Simulation summary

We ran r2SCAN on the (010) surface of MgNiSi in Pnma (7.9 Å film) and found that its surface energy γ is 1.53 J/m^2.
We ran r2SCAN+SOC on a neutral Ge vacancy (next to 2 Ge, 1 Ir and 5 Pt) in IrPt3Ge4 in Pm (32-atom cell, from the pure elements) (remark: doubtful: it includes the strain energy of another functional's geometry) and found that its defect formation enthalpy ΔH$_{f}$ is 1.52 eV.
When the (010) Mo2 Nb1 Ta1 surface in Cmm2, #35 (6.9 Å film) is calculated with HSE06 (remark: doubtful: it includes the strain energy of another functional's geometry), the surface energy γ is 2.92 J/m^2.
When K2 Se4 Tl1 V1 in I$\bar{4}$2m, #121 is calculated with PET-MAD-S 1.6 (machine-learned potential), the ΔH$_{f}$ is -1.06 eV per atom.
We ran r2SCAN on zircon-type ScAsO4 in I41/amd and found that its elastic tensor component C$_{33}$ is 369.4 GPa, its elastic tensor component C$_{44}$ is 87.05 GPa, its ν$_{VRH}$ is 0.295, its isotropic aggregate V$_{P}$ is 7.798 km/s, its aggregate shear-wave velocity V$_{S}$ is 4.207 km/s and its Debye temperature Θ$_{D}$ from the average sound velocity is 616.8 K.
We ran BEEF-vdW on Sb substituting for Se (site 2 of 4) in AgBSe2 in P1 (1 in 16) (remark: doubtful: differences from other cells or methods may come from unequal k-meshes, smearings or other settings) and found that its maximum site-projected spin moment is 0.252 μB.
When the (100) Ba2 Cu1 O6 U1 surface in I4/m, #87 (11.4 Å film) is calculated with HSE06, the theoretical energy gap is 2.80 eV.
We ran optPBE-vdW on the (110) Cu1 Fe1 Pd2 surface in P4/mmm, #123 (5.8 Å film) (remark: doubtful) and found that its spin polarisation of the electronic states near the Fermi level is -73.12 %.